Formula & Space group & Theory & Result \\
\hline
NaNi$_2$(SeO$_4$)$_2$(OH)·H$_2$O & Cm & r2SCAN+U & 3d orbital population per Ni atom (occupied states) 8.2; nickel 3d band centre (filled states only, valence band top at zero) -2.30 eV; 1s orbital population per H atom (occupied states) 0.3; hydrogen 1s band centre (filled states only, valence band top at zero) -7.04 eV; 4p orbital population per Se atom (occupied states) 1.4; selenium 4p band centre (filled states only, valence band top at zero) -5.96 eV \\
La6Pd2Sn & Immm & DFT-r2SCAN & 5s orbital population per Sn atom (occupied states) 1.4; DOS-weighted average of E − E$_F$ over occupied Sn 5s states -7.23 eV; 5p orbital population per Sn atom (occupied states) 2.9; DOS-weighted average of E − E$_F$ over occupied Sn 5p states -1.92 eV \\
CH$_3$EuO$_7$S & P4$_3$ & r2SCAN+rVV10 & 2p orbital population per C atom (occupied states) 1.9; carbon 2p band centre (filled states only, valence band top at zero) -5.81 eV; 3p orbital population per S atom (occupied states) 1.2; sulfur 3p band centre (filled states only, valence band top at zero) -6.14 eV; 2p orbital population per O atom (occupied states) 4.8; oxygen 2p band centre (filled states only, valence band top at zero) -3.00 eV \\
ScAuAl2 & Cmcm & DFT-r2SCAN & 3d orbital population per Sc atom (occupied states) 1.9; DOS-weighted average of E − E$_F$ over occupied Sc 3d states -1.79 eV; 5d orbital population per Au atom (occupied states) 9.5; DOS-weighted average of E − E$_F$ over occupied Au 5d states -5.87 eV; 3p orbital population per Al atom (occupied states) 2.4; DOS-weighted average of E − E$_F$ over occupied Al 3p states -3.55 eV \\
KGdCu$_2$F$_8$ & I422 & r2SCAN+U & 3p orbital population per K atom (occupied states) 6.0; potassium 3p band centre (filled states only, valence band top at zero) -9.26 eV; 5d orbital population per Gd atom (occupied states) 0.9; gadolinium 5d band centre (filled states only, valence band top at zero) -2.81 eV; 4f orbital population per Gd atom (occupied states) 7.0; gadolinium 4f band centre (filled states only, valence band top at zero) -1.19 eV \\
NbPd$_2$Se$_3$ & P2$_1$/m & r2SCAN+rVV10 & 4d orbital population per Pd atom (occupied states) 9.1; DOS-weighted average of E − E$_F$ over occupied Pd 4d states -3.04 eV; 4d orbital population per Nb atom (occupied states) 4.1; DOS-weighted average of E − E$_F$ over occupied Nb 4d states -3.10 eV; 4p orbital population per Se atom (occupied states) 4.3; DOS-weighted average of E − E$_F$ over occupied Se 4p states -3.50 eV \\
Ca2SbF & Cmce & r2SCAN+rVV10 & 5s orbital population per Sb atom (occupied states) 1.8; antimony 5s band centre (filled states only, valence band top at zero) -8.68 eV; 5p orbital population per Sb atom (occupied states) 4.9; antimony 5p band centre (filled states only, valence band top at zero) -1.78 eV; 2p orbital population per F atom (occupied states) 5.8; fluorine 2p band centre (filled states only, valence band top at zero) -7.75 eV \\
BaGa$_2$SiSe$_6$ & P1 & r2SCAN+rVV10 & 4p orbital population per Se atom (occupied states) 4.6; selenium 4p band centre (filled states only, valence band top at zero) -2.09 eV \\
La$_2$IrSn$_2$ & C2/m & DFT-r2SCAN & 5s orbital population per Sn atom (occupied states) 1.4; DOS-weighted average of E − E$_F$ over occupied Sn 5s states -7.42 eV; 5p orbital population per Sn atom (occupied states) 2.8; DOS-weighted average of E − E$_F$ over occupied Sn 5p states -2.31 eV \\
Sr2MnPdO6 & R-3m & r2SCAN+U & 3d orbital population per Mn atom (occupied states) 4.8; manganese 3d band centre (filled states only, valence band top at zero) -4.19 eV; 4d orbital population per Pd atom (occupied states) 7.8; palladium 4d band centre (filled states only, valence band top at zero) -4.26 eV; 2p orbital population per O atom (occupied states) 5.0; oxygen 2p band centre (filled states only, valence band top at zero) -2.72 eV \\
MnFeSb & Pnma & DFT-r2SCAN & 3d orbital population per Mn atom (occupied states) 5.6; DOS-weighted average of E − E$_F$ over occupied Mn 3d states -3.33 eV; 3d orbital population per Fe atom (occupied states) 6.9; DOS-weighted average of E − E$_F$ over occupied Fe 3d states -2.60 eV; 5s orbital population per Sb atom (occupied states) 1.7; DOS-weighted average of E − E$_F$ over occupied Sb 5s states -10.35 eV \\
SrCaSn(PO4)2 & P21/m & DFT-r2SCAN & 2p orbital population per O atom (occupied states) 5.1; oxygen 2p band centre (filled states only, valence band top at zero) -2.61 eV \\
Pr(ClO$_3$)$_3$·2H$_2$O & P2$_1$2$_1$2$_1$ & r2SCAN+rVV10 & 5d orbital population per Pr atom (occupied states) 1.1; praseodymium 5d band centre (filled states only, valence band top at zero) -4.38 eV; 1s orbital population per H atom (occupied states) 0.4; hydrogen 1s band centre (filled states only, valence band top at zero) -6.73 eV; 3p orbital population per Cl atom (occupied states) 2.4; chlorine 3p band centre (filled states only, valence band top at zero) -6.87 eV \\
C$_{34}$H$_{32}$CoN$_6$O$_6$ & P$\bar{1}$ & r2SCAN+rVV10 & 2p orbital population per C atom (occupied states) 2.6; carbon 2p band centre (filled states only, valence band top at zero) -5.90 eV; 2p orbital population per O atom (occupied states) 4.8; oxygen 2p band centre (filled states only, valence band top at zero) -4.50 eV \\
Co$_2$MnSi & P4/mmm & DFT-r2SCAN & 3d orbital population per Co atom (occupied states) 7.9; DOS-weighted average of E − E$_F$ over occupied Co 3d states -2.27 eV; 3d orbital population per Mn atom (occupied states) 5.8; DOS-weighted average of E − E$_F$ over occupied Mn 3d states -2.54 eV; 3p orbital population per Si atom (occupied states) 3.0; DOS-weighted average of E − E$_F$ over occupied Si 3p states -4.94 eV \\
AcRhSbO & P4/nmm & DFT-r2SCAN & 6d orbital population per Ac atom (occupied states) 1.4; DOS-weighted average of E − E$_F$ over occupied Ac 6d states -4.24 eV; 5f orbital population per Ac atom (occupied states) 0.4; DOS-weighted average of E − E$_F$ over occupied Ac 5f states -3.80 eV; 4d orbital population per Rh atom (occupied states) 8.4; DOS-weighted average of E − E$_F$ over occupied Rh 4d states -2.90 eV \\